[r²SCAN] tetragonal Zr2CdP2 in P4mm, No. 99, 10 GPa: DOS within ~0.2 eV of E_F = 0.533 states/eV per atom